Crystal  Method  Remark  Result
Cl/Mo(211) (single adatom)  transition-state theory on r2SCAN+rVV10  this method missed its lab check on barriers; the slab's magnetism may be an artefact  rate per path of hopping in the easiest direction (25 °C) 9200 s⁻¹; rate per path of hopping in the easiest direction (100 °C) 520000 s⁻¹; rate per path of hopping in the easiest direction (250 °C) 5.2e+07 s⁻¹; rate per path of hopping in the easiest direction (400 °C) 6.7e+08 s⁻¹
Zn/Ir(111) (single adatom)  transition-state theory on RPBE with r2SCAN+rVV10's prefactor  the same calculation in r2SCAN+rVV10 missed its lab check on barriers  rate per path of hopping in the easiest direction (25 °C) 3.8e+10 s⁻¹; rate per path of hopping in the easiest direction (100 °C) 8.5e+10 s⁻¹
lone Al atom adsorbed on Au(111) with both in-plane lattice constants expanded by 1.5%  transition-state theory on r2SCAN+rVV10  not checked against measurements; the adatom is metastable, as it's lower once it enters or rearranges the surface; only a scale, as the barrier is under 3 kT  rate per path of hopping in the easiest direction (100 °C) 3e+11 s⁻¹; rate per path of hopping in the easiest direction (250 °C) 6.8e+11 s⁻¹; rate per path of hopping in the easiest direction (400 °C) 1.1e+12 s⁻¹
Sn/Rh(111) (single adatom)  transition-state theory on r2SCAN+rVV10 with PBEsol's prefactor  this method missed its lab check on barriers; the slab's magnetism may be an artefact; only a scale, as the barrier is under 3 kT  rate per path of hopping in the easiest direction (250 °C) 7.6e+10 s⁻¹; rate per path of hopping in the easiest direction (400 °C) 1.5e+11 s⁻¹
a single W adatom on Ru(0001) with Ga in a quarter of its top layer  transition-state theory on r2SCAN+rVV10 with PBEsol's prefactor  not checked against measurements; the slab's magnetism may be an artefact; the added element's arrangement is assumed  rate per path of hopping in the easiest direction (25 °C) 1.1e-11 s⁻¹; rate per path of hopping in the easiest direction (100 °C) 5.8e-07 s⁻¹; rate per path of hopping in the easiest direction (250 °C) 0.13 s⁻¹; rate per path of hopping in the easiest direction (400 °C) 120 s⁻¹
one Al adatom on the Ag(111) surface biaxially compressed by 3%  transition-state theory on RPBE with r2SCAN+rVV10's prefactor  not checked against measurements; only a scale, as the barrier is under 3 kT  rate per path of hopping in the easiest direction (25 °C) 4.4e+11 s⁻¹; rate per path of hopping in the easiest direction (100 °C) 6.2e+11 s⁻¹; rate per path of hopping in the easiest direction (250 °C) 9.1e+11 s⁻¹; rate per path of hopping in the easiest direction (400 °C) 1.1e+12 s⁻¹
single C adatom on bare CoSi2(111), ending in a Si-Co-Si trilayer  transition-state theory on RPBE with r2SCAN+rVV10's prefactor  the same calculation in r2SCAN+rVV10 missed its lab check on barriers  rate per path of hopping in the easiest direction (25 °C) 17 s⁻¹; rate per path of hopping in the easiest direction (100 °C) 3900 s⁻¹; rate per path of hopping in the easiest direction (250 °C) 1.9e+06 s⁻¹; rate per path of hopping in the easiest direction (400 °C) 5.9e+07 s⁻¹
one Sb adatom on O/TiN(111) (θ_O = 1 ML, O on the sites of the next N layer)  transition-state theory on rev-vdW-DF2 with r2SCAN+rVV10's prefactor  the same calculation in r2SCAN+rVV10 missed its lab check on barriers; an idealized termination  rate per path of hopping in the easiest direction (25 °C) 4.8e+08 s⁻¹; rate per path of hopping in the easiest direction (100 °C) 2.6e+09 s⁻¹; rate per path of hopping in the easiest direction (250 °C) 1.8e+10 s⁻¹; rate per path of hopping in the easiest direction (400 °C) 5.1e+10 s⁻¹
Ni/Pd(111) (single adatom)  transition-state theory on RPBE with PBEsol's prefactor  the same calculation in r2SCAN+rVV10 missed its lab check on barriers; the slab's magnetism may be an artefact; only a scale, as the barrier is under 3 kT  rate per path of hopping in the easiest direction (250 °C) 1.5e+11 s⁻¹; rate per path of hopping in the easiest direction (400 °C) 2.8e+11 s⁻¹
Si/W(211) (single adatom)  transition-state theory on RPBE with PBEsol's prefactor  the same calculation in r2SCAN+rVV10 missed its lab check on barriers  rate per path of hopping in the easiest direction (25 °C) 1100 s⁻¹; rate per path of hopping in the easiest direction (100 °C) 97000 s⁻¹; rate per path of hopping in the easiest direction (250 °C) 1.6e+07 s⁻¹; rate per path of hopping in the easiest direction (400 °C) 2.7e+08 s⁻¹
a single Ag adatom on Al(110)  transition-state theory on r2SCAN+rVV10  this method missed its lab check on barriers  rate per path of hopping in the easiest direction (25 °C) 4500 s⁻¹; rate per path of hopping in the easiest direction (100 °C) 250000 s⁻¹; rate per path of hopping in the easiest direction (250 °C) 2.5e+07 s⁻¹; rate per path of hopping in the easiest direction (400 °C) 3.3e+08 s⁻¹